DFT results

crystal, space group, system, theory, remark, formation energy [eV]
SSe5Sn3, -, "neutral Se vacancy (V_Se) (site 2 of 5) in a sheet, pure-element reservoirs, 27-atom supercell", r²SCAN, doubtful, 1.83
Cu3Sn, P6_3/mmc, "neutral Sn vacancy (V_Sn), Cu-rich case, periodic cell with 24 atoms", PBEsol, -, 1.78
Ge3SiSn2, P3m1, "neutral antisite Ge on the Si sublattice (Ge_Si), pure-element reservoirs, 24-atom supercell", PBEsol, -, -0.17
Ge3Si3C2, P3m1, "neutral Si vacancy (site 1 of 3), 32-atom cell, from the pure elements", PBE, -, 2.08